Calculated properties

Sr₂PtAuP₂ [No. 187], Au-197 Moessbauer spectrometry
functional: DFT (r2SCAN)
electric quadrupole splitting at the gold nucleus: 5.26 mm/s
electric field gradient (EFG) V_zz at gold nuclei: 49.6 ×10²¹ V/m²
EFG asymmetry (Au): 0.00

PbZrS₃ [No. 62]
functional: DFT (r2SCAN)
polaronic electron mass: 1.8 mₑ
hole polaron effective mass: 1.5 mₑ

amorphous Fe54B30Co16
functional: DFT (r2SCAN)
remark: a learned potential made the glass; the density missed its lab check
mean coordination by solid-angle shells: 11.975
mean bond length by solid-angle shells: 2.398 Å

LaScZn2 [Fm-3m]
functional: DFT (r2SCAN)
spin-wave stiffness constant D: 279 meV Å²
A_ex: 0.49 pJ/m

monoclinic ZrO₂ [No. 14], Sr–N complex (Sr_Zr–N_O)
functional: DFT (r2SCAN)
remark: N_O–Sr_Zr(0) is lower with its parts further apart
(0/2+) CTL above the VBM: 1.21 eV
(-/0) CTL above the VBM: 1.59 eV

BaLa₂P [No. 160]
functional: r2SCAN+rVV10
electric field gradient (EFG) V_zz at barium nuclei: -2.79 ×10²¹ V/m²
EFG asymmetry (Ba): 0.00
magnitude of the Ba quadrupole coupling constant: 15.9 MHz
highest Ba NQR frequency: 7.97 MHz
electric field gradient (EFG) V_zz at phosphorus nuclei: 0.62 ×10²¹ V/m²
EFG asymmetry (P): 0.00

V₆Ru₅Pt [No. 71]
functional: DFT (r2SCAN)
distance between the nearest vanadium and ruthenium atoms: 2.57 Å
distance between the nearest vanadium and platinum atoms: 2.65 Å

Pt₂TiSi [No. 63]
functional: DFT (r2SCAN)
EFG asymmetry (Si): 0.31

Li₂ZnNpF₈ [No. 65]
functional: DFT (r2SCAN)
cohesive energy of the solid: 4.63 eV/atom
D_calc: 5.25 g cm⁻³

FeH2P2O7 [C2/c], at 600 K
functional: r2SCAN+U
lattice contribution to the thermal conductivity along b within one grain of size 100 nm: 2.3 W/(m·K)
lattice contribution to the thermal conductivity along c within one grain of size 100 nm: 1.8 W/(m·K)

K₅OBr₂ [No. 11]
functional: r2SCAN+rVV10
cohesive energy of the solid: 2.67 eV/atom
D_calc: 1.93 g cm⁻³

glassy GeSbTeS (atomic ratio Ge:Sb:Te:S = 7:19:44:30)
functional: r2SCAN with HSE06's shift
remark: a learned potential made the glass; this method missed its lab check
RI at 1550 nm: 3.597

amorphous Sb23As12Se65
functional: a learned potential
remark: the network and its density may be an artifact of the potential
mean coordination number (MCN): 2.474

C₁₃H₁₂MnN₈ [No. 2]
functional: DFT (r2SCAN)
critical temperature for antiferromagnetic order: 10 K
mean-field ordering temperature: 157 K
asymptotic Curie temperature: -88 K
energy width of the spin-wave spectrum: 15 meV
spin-wave velocity v_sw (maximum): 6.6 km/s

La₂ScNiIr₂Sn₃ [No. 38]
functional: DFT (r2SCAN)
electric field gradient (EFG) V_zz at iridium nuclei: 32.5 ×10²¹ V/m²
EFG asymmetry (Ir): 0.93
magnitude of the Ir quadrupole coupling constant: 642 MHz
highest Ir NQR frequency: 364 MHz

FeSbO₂F₂ [No. 15]
functional: r2SCAN + spin-orbit coupling
Fe orbital moment for magnetization along [401]: 0.013 Bohr magnetons
orbital moment per Fe atom for M ∥ [0.06 0 1]: 0.017 Bohr magnetons